We ran PBEsol on orthorhombic N5Sc4Y (Immm) (-1.6% biaxial strain in the (001) plane) and found that its strain-induced change in total energy is 9.124 meV atom⁻¹ and its direction-averaged in-plane stress σ_ip (positive for tension) is -7.674 GPa.
When pyrochlore La2O7Ti2 (Fd-3m) (+1.5% uniaxial strain along [110]) is calculated with PBEsol, the strain-induced change in total energy is 2.068 meV atom⁻¹ and the applied uniaxial stress (σ > 0 for tension) is 3.510 GPa.
When monoclinic O5SnW (Cm) (+0.75% biaxial strain in the (001) plane) is calculated with PBEsol, the strain-induced change in total energy is 1.133 meV atom⁻¹ and the direction-averaged in-plane stress σ_ip (positive for tension) is 1.800 GPa.
When rhombohedral AlGaIn2O6 (R3) (+1.2% uniaxial strain along [1-100]) is calculated with PBE, the strain-induced change in total energy is 1.072 meV atom⁻¹ and the applied uniaxial stress (σ > 0 for tension) is 2.743 GPa.
We ran PBEsol on monoclinic Li2NbO6Ta (C2) (+1% uniaxial strain along [001], other dimensions held) and found that its strain-induced change in total energy is 0.192 meV atom⁻¹ and its applied uniaxial stress (σ > 0 for tension) is 1.021 GPa.
We ran PET-OMat-S (machine-learned potential) on CuAu-type InMg (+2% biaxial strain in the (110) plane) (remark: doubtful: it relaxed to a cell whose proportions differ from the given one's by over 8%) and found that its strain-induced change in total energy is 2.700 meV atom⁻¹ and its direction-averaged in-plane stress σ_ip (positive for tension) is 0.936 GPa.
When orthorhombic MnVZr (Imma) (+1.5% uniaxial strain along [010], other dimensions held) is calculated with MACE-MPA-0 (machine-learned potential), the strain-induced change in total energy is 2.898 meV atom⁻¹ and the applied uniaxial stress (σ > 0 for tension) is 3.959 GPa.
We ran MACE-MPA-0 (machine-learned potential) on ZrFe6Ge6 (P6/mmm) (+2.4% biaxial strain in the (11-20) plane, other dimensions held) and found that its strain-induced change in total energy is 15.68 meV atom⁻¹ and its direction-averaged in-plane stress σ_ip (positive for tension) is 7.112 GPa.
When rock-salt NaF (Fm-3m) (-0.75% biaxial strain in the (111) plane) is calculated with PBE, the strain-induced change in total energy is 0.588 meV atom⁻¹ and the direction-averaged in-plane stress σ_ip (positive for tension) is -0.703 GPa.
We ran PBEsol on hexagonal Ce2NiSi3 (P-6m2) (+1.5% uniaxial strain along [11-20]) and found that its strain-induced change in total energy is 1.560 meV atom⁻¹ and its applied uniaxial stress (σ > 0 for tension) is 1.956 GPa.
When baddeleyite-type TiO2 (P21/c) (+3% biaxial strain in the (100) plane, other dimensions held) is calculated with WC (remark: doubtful: it includes the strain energy of another functional's geometry), the strain-induced change in total energy is 19.00 meV atom⁻¹.
We ran PET-OMat-S (machine-learned potential) on Cd5ZnS3Se3 (P3m1) (+1% biaxial strain in the (0001) plane) and found that its strain-induced change in total energy is 1.342 meV atom⁻¹ and its direction-averaged in-plane stress σ_ip (positive for tension) is 0.792 GPa.
We ran CHGNet 0.3.0 (machine-learned potential) on Si2GeO6 (C2) (-1% biaxial strain in the (001) plane) and found that its strain-induced change in total energy is 0.554 meV atom⁻¹ and its direction-averaged in-plane stress σ_ip (positive for tension) is -0.633 GPa.
We ran PBEsol on cristobalite-type AsBO4 (+1.5% biaxial strain in the (001) plane) and found that its strain-induced change in total energy is 0.892 meV atom⁻¹ and its direction-averaged in-plane stress σ_ip (positive for tension) is 0.974 GPa.
When trigonal MoN2Nb (P-3m1) (+3% uniaxial strain along [0001]) is calculated with PBE (remark: doubtful), the strain-induced change in total energy is 19.03 meV atom⁻¹.
When monoclinic Fe5Ni2 (C2/m) (+2.4% biaxial strain in the (001) plane, other dimensions held) is calculated with EAM (force field), the strain-induced change in total energy is 17.37 meV atom⁻¹ and the direction-averaged in-plane stress σ_ip (positive for tension) is 9.624 GPa.
When orthorhombic O8TiVW2 (Pmmm) (+1.8% shear strain between [010] and [001]) is calculated with PET-OMat-S (machine-learned potential) (remark: doubtful: it relaxed to a cell whose proportions differ from the given one's by over 8%), the strain-induced change in total energy is 0.502 meV atom⁻¹ and the stress in shear is 0.770 GPa.
When trigonal HfSSe (P3m1) (-1.5% biaxial strain in the (0001) plane) is calculated with LDA, the strain-induced change in total energy is 5.182 meV atom⁻¹ and the direction-averaged in-plane stress σ_ip (positive for tension) is -2.577 GPa.
We ran r2SCAN on monoclinic Cu4Na2S3 (C2/m) (+2.4% biaxial strain in the (010) plane, other dimensions held) and found that its strain-induced change in total energy is 6.948 meV atom⁻¹ and its direction-averaged in-plane stress σ_ip (positive for tension) is 2.618 GPa.
We ran PET-OMat-S (machine-learned potential) on CdZnS2 (Pm) (+1.5% biaxial strain in the (001) plane) and found that its strain-induced change in total energy is 3.505 meV atom⁻¹ and its direction-averaged in-plane stress σ_ip (positive for tension) is 1.596 GPa.
We ran SevenNet-l3i5 (machine-learned potential) on trigonal CoO6Zn5 (P3m1) (+2% biaxial strain in the (0001) plane, other dimensions held) and found that its strain-induced change in total energy is 8.521 meV atom⁻¹ and its direction-averaged in-plane stress σ_ip (positive for tension) is 5.278 GPa.
When monoclinic Al2Ga2O8Sn (C2/m) (-1% biaxial strain in the (001) plane) is calculated with PBEsol, the strain-induced change in total energy is 2.352 meV atom⁻¹ and the direction-averaged in-plane stress σ_ip (positive for tension) is -3.081 GPa.
We ran bond-order (force field) on orthorhombic Cd3SeTe2 (Imm2) (+1.5% biaxial strain in the (010) plane) and found that its strain-induced change in total energy is 3.252 meV atom⁻¹ and its direction-averaged in-plane stress σ_ip (positive for tension) is 1.086 GPa.
We ran PBE+D3 on hexagonal Ge3N8Si3 (P-6) (+1% biaxial strain in the (0001) plane) and found that its strain-induced change in total energy is 3.199 meV atom⁻¹ and its direction-averaged in-plane stress σ_ip (positive for tension) is 4.400 GPa.